Compound & Symmetry & System & Functional & Remark & Result \\
\hline
Ta$_{2}$La$_{3}$N$_{6}$ & I4/mmm & - & DFT-r2SCAN & - & electron-phonon resistivity at 300 K 51 μΩ·cm \\
Ba2BiO4 & P1 & - & HSE06 with spin–orbit coupling & - & σ/τ in the direction of maximum conductivity at zero doping and T = 300 K 7.4e-05 ×10¹⁸ per Ω m s; σ/τ in the direction of maximum conductivity at zero doping and T = 600 K 0.058 ×10¹⁸ per Ω m s; σ/τ in the direction of maximum conductivity at zero doping and T = 900 K 0.64 ×10¹⁸ per Ω m s; second-largest eigenvalue of the σ/τ tensor at zero doping and 300 K 7e-05 ×10¹⁸ per Ω m s; second-largest eigenvalue of the σ/τ tensor at zero doping and 600 K 0.054 ×10¹⁸ per Ω m s; second-largest eigenvalue of the σ/τ tensor at zero doping and 900 K 0.60 ×10¹⁸ per Ω m s \\
molybdenum oxytrichloride & P2$_{1}$/c & - & r2SCAN+U+rVV10 & - & rms displacement of Mo along the a axis at 298 K 0.148 Å; RMS atomic displacement (Mo, b axis, 298 K) 0.139 Å; u$_{rms}$,∥c(Mo, 298 K) 0.125 Å; rms displacement of O along the a axis at 298 K 0.177 Å; RMS atomic displacement (O, b axis, 298 K) 0.181 Å; u$_{rms}$,∥c(O, 298 K) 0.188 Å \\
monoclinic GeAs & C2/m & holes & r2SCAN with spin–orbit coupling & The undoped crystal's own electrons and holes change the coefficient by 10 μV/K or more up to 10¹⁹ per cm³ at 900 K, and the second set's often at heavier doping and lower temperature too. Those values hang on the gap, and on giving electrons and holes the same relaxation time. r2SCAN usually makes a gap too narrow. HSE06 gives these bands a gap of 0.93 eV & (PF/τ)_max (300 K) 8.7 ×10¹⁰ W/(m K² s); (PF/τ)_max (600 K) 17 ×10¹⁰ W/(m K² s); (PF/τ)_max (900 K) 25 ×10¹⁰ W/(m K² s) \\
Ag2MgGeO4 & I-4 & - & DFT-r2SCAN & without LO-TO splitting & top zone-centre optical mode 771 cm⁻¹ \\
NaH$_{4}$PO$_{8}$S & P2$_{1}$ & - & r2SCAN+rVV10 and r2SCAN & - & stiffness coefficient c$_{46}$ -7.4 GPa \\
Ag3(NO3)2(N3) & Cmc21 & holes & r2SCAN with spin–orbit coupling & - & (PF/τ)_max (300 K) 13 ×10¹⁰ W/(m K² s); (PF/τ)_max (600 K) 19 ×10¹⁰ W/(m K² s); (PF/τ)_max (900 K) 18 ×10¹⁰ W/(m K² s) \\
Sr2P2S6 & P21/c & - & DFT-HSE06 & - & ion-clamped dielectric constant 4.39; refr. index 2.10; refractive index anisotropy (Δn) 0.037; sub-gap reflectivity R 0.125; electronic polarizability volume 30.7 Å³ per formula unit \\
CuLaBaTeSe$_{2}$ & Cmcm & - & r2SCAN+rVV10 & - & slope of ω(P) for the highest-energy phonon 3.0 cm-1/GPa; mode Grüneisen parameter γ(ω$_{max}$) 0.60; lowest mode Grüneisen constant from 50 cm-1 upwards 0.5; modulus of volume elasticity 37 GPa \\
Er2Be2GeO7 & P-421m & - & DFT-r2SCAN & - & refractive index n$_{⊥}$ for polarisation normal to c 1.890; index of refraction for c-polarized light 1.850 \\
LaAu$_{2}$S$_{4}$O$_{16}$ & C2/m & - & DFT-r2SCAN & - & specific heat at constant volume at 298 K 0.407 kJ/(kg K) \\
LiNbO3-type zinc metatitanate & R3c & - & DFT-r2SCAN & without LO-TO splitting & top zone-centre optical mode 783 cm⁻¹ \\